Computed values

* Ce2Rh4Pt2B (space group P4/mmm): r2SCAN modulus of elasticity in shear 57 GPa, E-modulus 154 GPa